[r2SCAN] ScFe₆Sn₆ [P6/mmm]: shear modulus = 65 GPa, Young's modulus = 163 GPa